Simulation summary

## gas-phase reaction HfCl4 + B(OH)(OSiH3)2 → Hf(OB(OSiH3)2)Cl3 + HCl, second reactant: a molecular model of boron's hydroxyl; surface modeled: silica
ωB97X-D3(BJ) results
remark: the new group bends back onto the metal, which a surface may not allow
new Hf–O bond length in the first product: 2.00 angstrom
Mayer's bond order for the new hafnium-oxygen bond in the first-listed product: 0.94
first product's Hirshfeld charge on hafnium: 0.70 e